DFT results

At the transition-state theory with Eckart tunneling on ωB97M-V//ωB97X-D3(BJ) level, the oxidative addition Ru(CH2CHCH2)2(g) + SiH2Cl2(g) → RuH(CH2CHCH2)2(SiHCl2)(g) (remark: this method missed its lab check on rates; in ωB97M-V at 300 °C it's limited by collisions, so only an upper bound; overstated, as the saddle lies below the reactants; may be far slower at low pressure) shows a log10 of the rate constant in cm³ molecule⁻¹ s⁻¹ (100 °C, high-pressure limit) of -9.6, a log10 of the rate constant in cm³ molecule⁻¹ s⁻¹ (200 °C, high-pressure limit) of -9.5, a log10 of the rate constant in cm³ molecule⁻¹ s⁻¹ (300 °C, high-pressure limit) of -9.5 and a log10 of the rate constant in cm³ molecule⁻¹ s⁻¹ (400 °C, high-pressure limit) of -9.4.

At the transition-state theory with Eckart tunneling on r²SCAN-D4//ωB97X-D3(BJ) level, the gas-phase oxygen transfer Ru(tmm)(CO)2 + N2O → RuO(tmm)(CO)2 + N2 (tmm: trimethylenemethane) (remark: the same calculation in ωB97M-V missed its lab check on rates; needs a change of spin, so may be far slower) shows a log10 of the rate constant in cm³ molecule⁻¹ s⁻¹ (100 °C, singlet path, high-pressure limit) of -27.5, a log10 of the rate constant in cm³ molecule⁻¹ s⁻¹ (200 °C, singlet path, high-pressure limit) of -24.4, a log10 of the rate constant in cm³ molecule⁻¹ s⁻¹ (300 °C, singlet path, high-pressure limit) of -22.3 and a log10 of the rate constant in cm³ molecule⁻¹ s⁻¹ (400 °C, singlet path, high-pressure limit) of -20.8.

According to transition-state theory with Eckart tunneling on PW6B95-D3(BJ)//ωB97X-D3(BJ), the gas-phase abstraction Ru(EtCp)(dmpd) + CH3 → Ru(CH3C(CH2)CHC(CH2)CH2)(EtCp) + CH4 (dmpd: 2,4-dimethylpentadienyl) (remark: not checked against measurements) has a log10 of the rate constant in cm³ molecule⁻¹ s⁻¹ (100 °C, high-pressure limit) of -16.9, a log10 of the rate constant in cm³ molecule⁻¹ s⁻¹ (200 °C, high-pressure limit) of -16.2, a log10 of the rate constant in cm³ molecule⁻¹ s⁻¹ (300 °C, high-pressure limit) of -15.7 and a log10 of the rate constant in cm³ molecule⁻¹ s⁻¹ (400 °C, high-pressure limit) of -15.4.

According to transition-state theory with Eckart tunneling on PW6B95-D3(BJ)//ωB97X-D3(BJ), the insertion SiH2Cl2(g) + SiCl2(g) → SiHCl2SiHCl2(g) (remark: the same calculation in ωB97M-V missed its lab check on rates; may be far slower at low pressure) has a log10 of the rate constant in cm³ molecule⁻¹ s⁻¹ (100 °C, high-pressure limit) of -23.3, a log10 of the rate constant in cm³ molecule⁻¹ s⁻¹ (200 °C, high-pressure limit) of -21.4, a log10 of the rate constant in cm³ molecule⁻¹ s⁻¹ (300 °C, high-pressure limit) of -20.2 and a log10 of the rate constant in cm³ molecule⁻¹ s⁻¹ (400 °C, high-pressure limit) of -19.2.